Calculated properties

According to HISS, a (010) film of RbAg2Cl3 (about 8 Å thick (on the ordered crystal's own axes), with Au for the outermost Ag) has an electron affinity of 3.4 eV.
At the DFT-r2SCAN level, tetragonal Sc5SnSe4 in I4/m, tetragonal shows a N(E) within ~0.4 eV of EF of 0.521 states/eV per atom.